Hg4As2ICl (Pmma)
functional: r²SCAN+D4
electron effective mass m*: 0.13 m₀

NdOBr (P4/nmm)
functional: r²SCAN+D4
remark: 4f moments left out
net magnetization: 0.00 μB/atom